Calculated properties

crystal & space group & system & theory & remark & result \\
\hline
A-site-ordered perovskite Fe₄Cu₃YO₁₂ & - & - & r2SCAN+U and PBEsol+U & - & electronic permittivity 15.1; ionic permittivity 21.4; refractive index 3.89; birefringence 0.000; reflectance below the gap 0.349; electronic polarisability 39.3 Å³ per formula unit \\
Zr₅Te₆ & P3̄m1 & - & r2SCAN+rVV10 & - & mean phonon frequency (Zr) 146 cm-1; mean phonon frequency (Te) 124 cm-1 \\
CrGeTe3 & R-3 & at 600 K & r2SCAN+rVV10 & - & cubic forces at classical thermal displacements percent of harmonic 24; four phonon percent of heat carrying phonons scattering 11; tunnelling percent of conductivity 2 \\
CoNiGeO₄ & Imma & at 600 K & r2SCAN+U & - & lattice thermal conductivity 13 W/(m K); isotopically pure lattice thermal conductivity 13 W/(m K); lattice thermal conductivity in 100 nm grains 7.9 W/(m K); lattice thermal diffusivity 3.4 mm²/s; isochoric heat capacity 3.76 MJ/(m³ K); heat capacity weighted anharmonic linewidth percent of frequency 2.8 \\
CaSr₈P₆ & R3̄ & - & r2SCAN+SOC & The undoped crystal's own electrons and holes change the coefficient by 10 μV/K or more up to 10¹⁸ per cm³ at 900 K, and the second set's often at heavier doping and lower temperature too. Those values hang on the gap, and on giving electrons and holes the same relaxation time. r2SCAN usually makes a gap too narrow. HSE06 gives these bands a gap of 1.23 eV & undoped conductivity over relaxation time (a, 600 K) 0.00050 ×10¹⁸ per Ω m s; undoped conductivity over relaxation time (a, 900 K) 0.018 ×10¹⁸ per Ω m s; undoped conductivity over relaxation time (c, 600 K) 0.0012 ×10¹⁸ per Ω m s; undoped conductivity over relaxation time (c, 900 K) 0.038 ×10¹⁸ per Ω m s \\
Sn₂Ni₂NbSc & R3m & - & DFT-r2SCAN & - & strongest infrared line 250 cm-1; strongest infrared line's intensity 834 km/mol; total infrared intensity 2121 km/mol; highest polar longitudinal frequency 280 cm-1 \\
ζ-Fe2N-type V₂C & - & - & DFT-r2SCAN & - & percent change of axes for 1 percent of volume (a) 0.36; percent change of axes for 1 percent of volume (b) 0.30; percent change of axes for 1 percent of volume (c) 0.34 \\
CdAg₂SiTeSe₃ & Cm & - & r2SCAN and r2SCAN+rVV10 & - & electronic permittivity 7.74; ionic permittivity 2.91; refractive index 2.78; birefringence 0.085; reflectance below the gap 0.222; electronic polarisability 35.1 Å³ per formula unit \\
HfGe₂F₈ & C2/m & hole carriers & r2SCAN+SOC & - & Seebeck coefficient at 300 K (doping 1e+18 per cm³) 722 μV/K; Seebeck coefficient at 300 K (doping 1e+19 per cm³) 524 μV/K; Seebeck coefficient at 300 K (doping 1e+20 per cm³) 328 μV/K; Seebeck coefficient at 300 K (doping 1e+21 per cm³) 149 μV/K \\
ScCu₂YO₂Se₂ & P4mm & hole carriers & r2SCAN+SOC & The undoped crystal's own electrons and holes change the coefficient by 10 μV/K or more up to 10¹⁸ per cm³ at 900 K, and the second set's often at heavier doping and lower temperature too. Those values hang on the gap, and on giving electrons and holes the same relaxation time. r2SCAN usually makes a gap too narrow. HSE06 gives these bands a gap of 2.10 eV & Seebeck coefficient at 300 K (doping 1e+18 per cm³) 588 μV/K; Seebeck coefficient at 300 K (doping 1e+19 per cm³) 395 μV/K; Seebeck coefficient at 300 K (doping 1e+20 per cm³) 224 μV/K; Seebeck coefficient at 300 K (doping 1e+21 per cm³) 94 μV/K \\
3R-MoSeS & R3m & - & r2SCAN and r2SCAN+rVV10 & - & largest Pockels coefficient 7.01 pm/V; largest n3r 116 pm/V; largest n3r over the permittivity along the field 17.7 pm/V \\
AgLa₃SiSe₇ & P6₃ & - & DFT-r2SCAN & without LO-TO splitting & highest zone-center phonon 441 cm⁻¹ \\